Formula, Case, Functional, Remark, Ground-state intrinsic atomic orbital charge q_IAO of Si [e]
HfSiO₄/Si(001), Si atom (bonded to 4 Si at 2.35 to 2.36 Å; 8.6 Å into the Si from the interface) in a stack, HSE06, one small model of the interface, 0.00